First-principles data

With DFT (r2SCAN), we obtain for Pd₅Mg₂As [Pbam, orthorhombic] a shear modulus of elasticity of 42.0 GPa, a modulus of elasticity in tension of 114 GPa, a transverse contraction ratio of 0.36, a mass density of 8.99 g/cm3, a K of 137 GPa and a universal anisotropy index A^U of 0.47.

With r2SCAN+rVV10, we obtain for HfBi2 [I4/mcm] an electric field gradient (EFG) Vzz at hafnium nuclei of -12.9 ×10²¹ V/m², an asymmetry parameter η of the Hf EFG tensor of 0.00, a magnitude of e²qQ/h at the Hf site of 1052 MHz, a frequency of the uppermost Hf NQR line of 225 MHz, an electric field gradient (EFG) Vzz at bismuth nuclei of -43.9 ×10²¹ V/m² and an asymmetry parameter η of the Bi EFG tensor of 0.76.

With r2SCAN+rVV10, we obtain for AuAgBaSb₂ [I4̄m2, tetragonal] a plasma frequency of 2.70 eV, an rms band velocity at the Fermi level of 5.61 ×10⁵ m/s, a resistivity–mean free path product (ρλ) of 42.0 ×10⁻¹⁶ Ω m², a min. plasma freq. of 2.69 eV, a max. plasma freq. of 2.71 eV and a resistivity × MFP along the best axis of 40.0 ×10⁻¹⁶ Ω m².

With DFT (r2SCAN), we obtain for Ac2MgTiS6 [C2/m] a hole effective mass along b of 0.25 mₑ, a hole effective mass at 9 degrees from the direction perpendicular to the bc plane of 0.96 mₑ and a mh* (9° from c) of 2.5 mₑ.